Calculated properties

## ordered Zn0.2Cd0.8S0.6Te0.4 (P1)
PBEsol+D3(BJ) results
remark: doubtful: it includes the strain energy of another functional's geometry
energy of mixing ΔE_mix (reference states: Zn5S3Te2 and Cd5S3Te2, both in space group C2): 1.856 meV/atom

## ordered Zn0.8Cd0.2S0.6Te0.4 (P1)
PBEsol+D3(BJ) results
remark: doubtful: it includes the strain energy of another functional's geometry
energy of mixing ΔE_mix (reference states: Zn5S3Te2 and Cd5S3Te2, both in space group C2): 4.941 meV/atom